MACE-MPA-0 (machine-learned potential) run on Ti2CuGa [I4/mmm] finished: elastic stiffness c44 = 89.60 GPa, Poisson's ratio (Voigt–Reuss–Hill average) = 0.313, longitudinal acoustic velocity (polycrystalline average) = 5.219 km/s, S-wave velocity of the polycrystalline material = 2.725 km/s, Debye temperature from elastic constants = 366.7 K